DFT results

crystal	symmetry	method	remark	highest optical phonon frequency at Γ [cm⁻¹]
HoCoCd2Ga3	P-4m2	MACE-MPA-0 (machine-learned potential)	without LO-TO splitting	203
O₈Si₂SnZr	I-4m2	rigid-ion Morse (force field)	without LO-TO splitting	1055